Simulation summary

DFT (r2SCAN) run on M-Nb2O5, -2% uniaxial strain along [110] finished: strain energy = 5.380 meV atom⁻¹, stress along the uniaxial loading direction (positive for tension) = -6.160 GPa